| formula | space group | system | functional | remark | result | observed |
|---|---|---|---|---|---|---|
| Cr2In | No. 139 | - | r2SCAN+rVV10 | - | density of electronic states g(E) within roughly 0.2 eV on either side of the Fermi level 0.778 states/eV per atom; average electron speed at the Fermi level 3.422 10⁵ m/s | - |
| SiSn | No. 186 | (11-20) face, 4.2 Å film, hydrogen-capped | DFT-r2SCAN | - | γ (relative to bulk and molecular H2) 0.292 J/m2 | - |
| InP | - | (110) face, 10.4 Å film | PET-OMAD-S (machine-learned potential) | - | γ_surf 0.69 J/m2 | surface energy 0.86 J/m² (single crystal, (110) face, indentation bend fracture) |
| NbMoB4 | No. 191 | - | DFT-PBE | - | density of electronic states g(E) within roughly 0.4 eV on either side of the Fermi level 0.380 states/eV per atom | - |
| KTlBr2 | No. 164 | (11-20) face, 9.0 Å film | HSE06@PBE | - | calculated energy band gap 4.06 eV | - |
| TiIrSi2 | No. 11 | - | DFT-PBE | doubtful: it includes the strain energy of another functional's geometry | formation energy per atom -0.61 eV per atom | - |
| Ba2CaIrO6 | Fm-3m | Sr substituting for Ba, 1 in 6 | DFT (LDA) | - | lattice constant a 8.230 angstrom; mean distance between the dopant and its 12 nearest neighbours 2.891 angstrom; volumetric strain based on volume per atom -0.867 % | - |
| MgSnN2 | P3m1 | (11-20) surface, 6.9 Å film | HSE03 | - | ionization potential (IP) 5.76 eV | - |